Simulation summary

HSE06-D3(BJ)//r2SCAN+rVV10 with a ωB97M-V cluster correction predicts that the etch step (*O)3SiF + Cl(g) → (*O)2SiClF + *O• (Cl• breaking the Si-O back bond, from the Si side) on amorphous SiO2 film surface carrying 4.1 fluorine atoms per nm² (Si site with initial d(Si–F) = 1.56 Å and d(Si–O) = 1.61, 1.62, 1.63 Å, 1.45 nm² supercell) (remark: r2SCAN+rVV10 missed its lab check on barriers; one patch of a glass that a learned potential made; one site of one small amorphous model; semilocal DFT tends to lower or remove radicals' barriers; the surface is metastable, as it has a lower form) has an Ea from the adsorbed state of 1.37 eV, a reverse barrier from an intermediate of 0.50 eV and an overall barrier height, max(Ej − Ei) for state j after state i of 1.87 eV.
rev-vdW-DF2 with HSE06 band edges predicts that Ca_Mg in MgZn7Se8 (F-43m) (ordered compound, μi set to the pure elements) (remark: not checked against measurements) has a midgap formation energy of -0.26 eV and a defect charge state q (EF at midgap) of 0.00 e.
DFT-HSE06 predicts that interstitial Sb in HfSiO4 (I41/amd) (in the lowest form on its migration path) (remark: a rival form or path lies close; not checked against measurements) has a lowest of the three principal elastic dipole components, charge -1, Fermi level pinned to the VBM (positive = lattice dilation) of 12.4 eV, a middle eigenvalue of the elastic dipole tensor, charge state -1, EF at the valence band maximum (positive for lattice expansion) of 35.5 eV and a largest principal elastic dipole component, q = -1, Fermi level referenced to and set at the VBM (positive sign for lattice dilation) of 56.5 eV.
r2SCAN+rVV10 predicts that a top Hf atom (originally bonded to 6 F; already out on the surface, 6.3 Å from its lattice site) carrying 1 CH3CN on fluorinated monoclinic HfO2(-111) surface at a F coverage of 18.3 nm⁻² (rebuilt surface, 1.31 nm² simulation cell) (remark: the surface has many rebuilt forms, and lower ones may exist; the surface is metastable, as it has a lower form) has a Bader charge of the Hf atom of 2.86 e, an overall QTAIM (Bader) charge of the ligands of 0.12 e, a Hf atom outward displacement of -0.57 Å, a shortest bond distance from the Hf atom to the surface of 2.09 Å and a number of remaining Hf–surface bonds of 4.
HSE06 on r2SCAN geometries gives an O atom (bonded to 3 In and 1 Zn; 3.05 Å from the defect) at an O vacancy (charge 0; the missing O was bonded to 2 In and 2 Zn; nearest metals Zn at 1.7 Å, In at 1.8 Å, In at 2.1 Å, Zn at 2.3 Å and Zn at 3.0 Å) in amorphous oxide of In and Zn in the atomic ratio 1:1 (remark: such values missed their lab check; a learned potential made the glass) a ¹⁷O NMR quadrupolar coupling parameter C_Q of -3.37 MHz.
rev-vdW-DF2 predicts that PF3 on Rh(111) with 6.0 preadsorbed P atoms per nm² (surface cell area 1.01 nm²) has a nearest-neighbour P_ads–Rh_surf distance of 2.17 Å and a F-P bond length of the adsorbed species of 1.58 Å.
RPBE on r2SCAN geometries predicts that Na on Rh's site in RhSi (Pnma) (rich limits set by the pure elements or spontaneous vacancies, ignoring other compounds) (remark: not checked against measurements) has a defect formation energy of dissolved Na, Rh-rich chemical potentials, bulk Na reference of 3.60 eV and a defect formation energy of dissolved Na, Si-rich chemical potentials, bulk Na reference of 2.02 eV.
DFT-HSE06 predicts that Ag_Zr in monoclinic ZrO2 (charge -2, spin 1/2, about C1 symmetry, nucleus: O with 3 Zr at 2.09 to 2.22 Å and 1 Ag at 2.12 Å, 2.12 Å from the atom with the most spin) has an isotropic ¹⁷O hyperfine constant A_iso of -40.6 MHz, a ¹⁷O anisotropic HFCC A_aniso (A∥ = A_iso + 2A_aniso) of -13.8 MHz, a ¹⁷O quadrupolar coupling constant CQ of -1.62 MHz, an asymmetry parameter of the electric-field-gradient (EFG) tensor of 0.23, a local spin population from Voronoi analysis of 0.079 electrons and a PAW-sphere s spin population of the atom of 0.005 electrons.
TASK on r2SCAN geometries gives BP (F-43m) with Cd on 3.12% of the B sites (1.3×10²¹ cm⁻³) (periodic array of neutral dopants, at the undoped r2SCAN lattice, no spin-orbit coupling) (remark: not checked against measurements; its carriers are neither clearly free nor bound) an energy of the lowest split conduction-band-edge level in the doped crystal relative to the undoped edge of 0.070 eV, a spectral weight of the lowest CBM-derived level of 82 %, an energy of the second-lowest split conduction-band-edge level in the doped crystal relative to the undoped edge of 0.220 eV and a spectral weight of the second-lowest level of the split conduction band edge of 11 %.
PBE0-D3(BJ)//ωB97X-D3(BJ) gives the gas-phase dissociative electron attachment e⁻ + Zr(NMe2)3(SMe) → Zr(NMe2)2(SMe) + NMe2⁻ (remark: not checked against measurements) a thermodynamic threshold (T = 0 K) of 3.32 eV.
DFT-r2SCAN predicts that SiC (F-43m) (under uniaxial compression along [111], all other stress components relaxed) has a transverse strain perpendicular to the loading direction and to [1-10] at 24% compressive strain of 5.5 %, a transverse strain perpendicular to the loading direction and to [1-10] at 26% compressive strain of 6.5 % and a transverse strain perpendicular to the loading direction and to [1-10] at 28% compressive strain of 8.5 %.
ωB97M-V//ωB97X-D3(BJ) gives the homogeneous gas-phase protolytic reaction between W(OH)3Cl2 and H2O producing W(OH)4Cl and HCl (remark: this method missed its lab check on activation energies; a structure keeps a stray imaginary mode; strong spin-orbit coupling is left out) a doublet TS enthalpy relative to isolated reactants (T = 298 K) of 10.2 kJ/mol.
RPBE at r2SCAN's lattice predicts that the Na_Ca-O_F associate in fluorite CaF2 (charge +2, Cs symmetry, local vibrational mode: the highest of 2, mainly a stretch of F-O) (remark: the structure may be metastable in r2SCAN; the structure changed as it relaxed) has an ω_harm (72-site cell, 1 k-point) of 823 cm^-1.
HSE06 + transition-state theory with r2SCAN prefactors predicts that a substitutional H on an O site in amorphous gallium zinc oxide (Ga/Zn = 2/1) (site-averaged) (remark: a learned potential made the glass; not checked against measurements) has a log10 of the hop rate (s⁻¹) for the lowest-barrier H jump between metal atoms, charge state +1, 100 °C of -12.1 and a log10 of the hop rate (s⁻¹) for the lowest-barrier H jump between metal atoms, charge state +1, 400 °C of -0.8.
HSE06 on r2SCAN geometries gives an In atom (bonded to 5 O; to 6 O without the defect; 2.46 Å from the defect) at an O vacancy (charge +2; the missing O was bonded to 4 In; nearest metals In at 2.3 Å, In at 2.4 Å, In at 2.5 Å, In at 2.6 Å and Ga at 3.5 Å) in In-Ga-Zn oxide (amorphous, 3:1:2 metal atomic ratio) (remark: such values missed their lab check, which had only other elements; a learned potential made the glass; the sign means little, as η is near 1) a ¹¹⁵In NQCC (C_Q) of -133 MHz.
LAK on r2SCAN geometries gives an O atom (neighbours Zn at 1.90 Å (which has 4 O), Ga at 1.92 Å (4 O), Zn at 1.96 Å (4 O), In at 2.27 Å (6 O); 2.8 Å from the defect) at an O vacancy (charge +2; the missing O was bonded to 2 In and 1 Zn; nearest metals Zn at 2.4 Å, Zn at 2.6 Å, In at 2.7 Å, In at 3.0 Å and In at 3.1 Å) in In-Ga-Zn oxide (amorphous, 2:1:3 metal atomic ratio) (remark: such values missed their lab check; a learned potential made the glass) a ¹⁷O NMR quadrupolar coupling parameter C_Q of -2.00 MHz and an EFG tensor asymmetry of 0.78.